{"formula": "δ-europium disilicate", "sg": "Pnma, orthorhombic", "xc": "r2SCAN", "electron mass (along b) [m_e]": 7.0}
{"formula": "Mg2SnI6", "sg": "C2/m", "xc": "r2SCAN+rVV10", "electron mass (normal to the bc plane) [m_e]": 0.52, "electron mass (along b) [m_e]": 0.73, "electron mass (along c) [m_e]": 2.0}